First-principles data

At the HSE06 level, scheelite-type O<sub>4</sub>RbRu shows a theoretical direct gap E<sub>g</sub>^dir of 1.77 eV.
At the r2SCAN level, Fe<sub>6</sub>Hf<sub>2</sub>Ta<sub>5</sub> [No. 166] shows a compression modulus of 168 GPa.
According to r2SCAN+rVV10, SnH<sub>5</sub>C<sub>2</sub>PO<sub>3</sub> [No. 9] has a hole DOS effective mass of 9.2 m₀, an effective density of states at the valence band edge at 300 K of 7e+20 cm^-3 and a ΔE(VB1–VB2) of 0.00 eV.
According to r2SCAN+rVV10 shifted to the HSE06 gap, ordered Sn<sub>0.5</sub>Ge<sub>0.5</sub>Cl<sub>2</sub> [No. 12] has a long-wavelength index of refraction of 2.17, an ion-clamped dielectric constant of 4.71, a n at 589 nm of 2.27, a birefringence in the long-wavelength limit of 0.112, a Δn(589 nm) of 0.120 and an Abbe value of 17.